Computed values

## TiSi in #62, Pd diffusing interstitially, axes b < c < a
r²SCAN results
Bader charge of Pd (at the transition state): -1.34 e
magnetic moment of Pd (at the transition state): 0 μB
relaxation volume (at the transition state): 24.9 Å³
shortest Pd-Ti distance (at the transition state): 2.20 Å
shortest Pd-Si distance (at the transition state): 2.24 Å

## Pd(111) (clean surface), surface Pd atom (bonded to 9 Pd, and to N of the adsorbate; 0.2 Å above the adsorbate-free surface's top heavy atom; one of 2 alike) beside intact adsorbed Hf(NMe2)4, surface coverage 0.95 nm⁻²
r2SCAN on r2SCAN+rVV10 geometries results
Bader charge of Pd (ground state): 0.14 e
Bader charge of Pd (with the core hole, counting its charge): 0.26 e

## WSi2 in #139, Pd diffusion via vacancies, occupying the Si lattice site, associated with a missing Si atom
r²SCAN results
Bader charge of Pd (at the transition state): -0.87 e
magnetic moment of Pd (at the transition state): 0 μB
relaxation volume (at the transition state): 5.6 Å³
shortest Pd-Si distance (at the transition state): 2.36 Å
shortest Pd-W distance (at the transition state): 2.69 Å

## IrAl in Pm-3m, Pd on Ir's site
r²SCAN results
Bader charge of Pd: -1.55 e
magnetic moment of Pd: 0 μB
relaxation volume: 1.7 Å³
shortest Pd-Al distance: 2.58 Å
shortest Pd-Ir distance: 3.02 Å

## MoN in Pnma, added Pd atom, having taken the site of one N, which it pushed off
r²SCAN results
Bader charge of Pd: -0.71 e
magnetic moment of Pd: 0 μB
relaxation volume: 22.7 Å³
shortest Pd-Mo distance: 2.40 Å
shortest Pd-N distance: 2.68 Å

## HfN in #225, Pd diffusion via vacancies, occupying the Hf lattice site, associated with a missing Hf atom
r²SCAN results
Bader charge of Pd (in the lowest state): 0.06 e
magnetic moment of Pd (in the lowest state): 0 μB
relaxation volume (in the lowest state): 1.9 Å³
shortest Pd-N distance (in the lowest state): 2.06 Å

## Ni3Si in #221, Pd diffusing interstitially
r²SCAN results
Bader charge of Pd (in the lowest state): -0.41 e
magnetic moment of Pd (in the lowest state): 0.01 μB
relaxation volume (in the lowest state): 23.6 Å³
shortest Pd-Ni distance (in the lowest state): 2.54 Å
shortest Pd-Si distance (in the lowest state): 2.55 Å